WC run on AuAl (Pnma, No. 62), (001)-oriented surface, 12.5 Å film finished: work function φ = 4.20 eV
DFT (PBEsol) run on WSi2, (001) film, about 12 Å thick finished: work function φ = 4.51 eV
DFT (PBEsol) run on TiTaC2 (R-3m, No. 166), (10-10)-oriented surface, 3.6 Å film finished: work function φ = 3.73 eV
optB88-vdW run on WC-type niobium nitride (P-6m2, No. 187), (11-20)-oriented surface, 7.3 Å film finished: work function φ = 4.40 eV [measured: NbN (phase not stated): work function 3.92 eV]
BLYP run on FeCoPt2 (Pmmm, No. 47), (110)-oriented surface, 6.5 Å film finished: work function φ = 4.61 eV
DFT (LDA) run on Hf2CN (P-3m1, No. 164), (10-10)-oriented surface, 5.5 Å film finished: work function φ = 3.06 eV
DFT (PBEsol) run on V2CN (P4/mmm, No. 123), (110)-oriented surface, 4.1 Å film finished: work function φ = 3.82 eV
DFT (PBEsol) run on Heusler NbRu2Al, (110)-oriented surface, 4.3 Å film finished: work function φ = 4.69 eV
DFT (LDA) run on NiSb2 (Pnnm), (010) surface, 12.6 Å film finished: work function φ = 4.72 eV
DFT (PBE) run on VNi2, thin film exposing the (001) face, about 8 Å thick, with Pt for the outermost Ni finished: work function φ = 5.08 eV
DFT (PBE) run on TiWNi4 (C2/m), (100) surface, 7.8 Å film finished: work function φ = 4.83 eV
DFT (PBEsol) run on niobium diarsenide (C2/m, No. 12), (100)-oriented surface, 4.1 Å film finished: work function φ = 5.07 eV
DFT (PBE) run on HfMoC (P3m1, No. 156), (11-20)-oriented surface, 7.8 Å film finished: work function φ = 3.40 eV
PBE+D3(BJ) run on TiSnS4 (P2/m, No. 10), free-standing 2D crystal, 2 layers (remark: doubtful) finished: work function φ = 6.37 eV
DFT (PBEsol) run on PdPTe (Cm, No. 8), (010)-oriented surface, 9.1 Å film finished: work function φ = 4.83 eV
DFT (PBEsol) run on HfWCN (P3m1), (11-20) surface, 5.9 Å film finished: work function φ = 4.15 eV
DFT (PBE) run on HfTi2N2O (I4mm, No. 107), (110)-oriented surface, 4.3 Å film finished: work function φ = 2.34 eV
DFT (PBEsol) run on TiWTe8 (P422), (100) surface, 19.3 Å film finished: work function φ = 4.73 eV
vdW-DF2 run on ScAl2In3N6 (C2/m, No. 12), (010)-oriented surface, 4.7 Å film finished: work function φ = 5.00 eV
DFT (PBE) run on iron diantimonide (Pnnm, No. 58), (010)-oriented surface, 16.3 Å film finished: work function φ = 4.70 eV
DFT (r2SCAN) run on 1T-TiSe2 (P-3m1), sheet, 2 layers finished: work function φ = 5.48 eV
DFT (PBE) run on epsilon-tantalum nitride (P-62m, No. 189), (10-10)-oriented surface, 10.6 Å film finished: work function φ = 3.83 eV [measured: TaN (phase not stated): work function 4.3 eV (film, approximate, gate metal)]
DFT (PBEsol) run on CdZnNF (P3m1, No. 156), (11-20)-oriented surface, 8.5 Å film finished: work function φ = 4.67 eV
DFT (r2SCAN) run on IrPtSi2 (P2_1/m, No. 11), (010)-oriented surface, 8.9 Å film finished: work function φ = 4.91 eV